Crystal & Space group & Method & Result \\
\hline
O7 P2 Pb2 & No. 2 & r²SCAN & closest P–O contact distance 1.51 Å; closest Pb–O contact distance 2.42 Å \\
Pa1 Se4 Tl2 Y1 & No. 10 & r2SCAN+rVV10 & closest Y–Se contact distance 2.87 Å; closest Pa–Se contact distance 2.90 Å; closest Tl–Se contact distance 3.27 Å \\
Mn3 Nd1 O12 V4 & No. 148 & r2SCAN+U & closest V–O contact distance 1.96 Å; closest Mn–O contact distance 1.97 Å; closest Nd–O contact distance 2.61 Å \\
Li2 Mo1 N4 Si1 & No. 82 & r²SCAN & closest Si–N contact distance 1.74 Å; closest Mo–N contact distance 1.85 Å; closest Li–N contact distance 2.11 Å \\
Cs2 Mg1 S4 Si1 & No. 70 & r2SCAN+rVV10 & closest Si–S contact distance 2.14 Å; closest Mg–S contact distance 2.40 Å; closest Cs–S contact distance 3.53 Å \\
Ag2 F8 Rh1 & No. 12 & r²SCAN & closest Rh–F contact distance 1.89 Å; closest Ag–F contact distance 2.08 Å \\
Ag1 In1 Pd1 Pt1 & No. 47 & r²SCAN & closest Pd–Ag contact distance 2.82 Å; closest Pt–In contact distance 2.82 Å \\
Na2Tm2US6 & C2/m & r²SCAN & closest Tm–S contact distance 2.69 Å; closest U–S contact distance 2.69 Å; closest Na–S contact distance 2.91 Å \\
F8 Fr5 Rb3 & No. 166 & r²SCAN & closest Rb–F contact distance 2.89 Å; closest Fr–F contact distance 2.99 Å \\
Bi1 C1 F1 O3 & No. 189 & r²SCAN & closest C–O contact distance 1.28 Å; closest Bi–F contact distance 2.30 Å \\
Fe1 Se5 Ta2 & No. 63 & r2SCAN+rVV10 & closest Fe–Se contact distance 2.36 Å; closest Ta–Se contact distance 2.58 Å \\
Cr2 Se3 & No. 166 & r2SCAN+rVV10 & closest Cr–Se contact distance 2.47 Å \\
B4 Cr3 Mn1 & No. 25 & r²SCAN & shortest B–B bond length 1.78 Å; closest Cr–B contact distance 2.15 Å; closest Mn–B contact distance 2.15 Å \\
Br6 K2 Rb3 Tl1 & No. 12 & r2SCAN+rVV10 & closest K–Br contact distance 3.28 Å; closest Tl–Br contact distance 3.32 Å; closest Rb–Br contact distance 3.38 Å \\
Sc2PtCu2 & Immm & r²SCAN & shortest Cu–Cu bond length 2.33 Å; closest Pt–Cu contact distance 2.61 Å; closest Sc–Cu contact distance 2.66 Å \\
YMg2Pd4In & R-3m & r²SCAN & closest Pd–In contact distance 2.72 Å; closest Mg–Pd contact distance 2.73 Å; closest Y–Pd contact distance 2.87 Å \\
VW2MoCr & P21/m & r²SCAN & closest V–Mo contact distance 2.61 Å; closest W–Cr contact distance 2.62 Å; closest W–Mo contact distance 2.65 Å \\
Al1 Nb2 Ni2 & No. 65 & r²SCAN & closest Ni–Al contact distance 2.45 Å; closest Nb–Ni contact distance 2.65 Å \\
Hf1 Mo1 O6 V2 & No. 146 & r2SCAN+U & closest V–O contact distance 1.98 Å; closest Hf–O contact distance 2.03 Å; closest Mo–O contact distance 2.13 Å \\
Al1 Ca1 Pd2 & No. 194 & r²SCAN & closest Pd–Al contact distance 2.57 Å; closest Ca–Pd contact distance 3.04 Å \\
URhGa & P-62m & r²SCAN & closest Rh–Ga contact distance 2.61 Å; closest U–Rh contact distance 2.90 Å \\
Ga5 Pt2 Ti4 & No. 10 & r²SCAN & closest Pt–Ga contact distance 2.56 Å; shortest Ga–Ga bond length 2.64 Å; closest Ti–Pt contact distance 2.68 Å \\
Al1 Ca1 Zn6 & No. 123 & r²SCAN & shortest Zn–Zn bond length 2.46 Å; closest Zn–Al contact distance 2.56 Å; closest Ca–Zn contact distance 3.20 Å \\
As1 Ba8 Bi5 & No. 82 & r2SCAN+rVV10 & closest Ba–As contact distance 3.38 Å; closest Ba–Bi contact distance 3.51 Å \\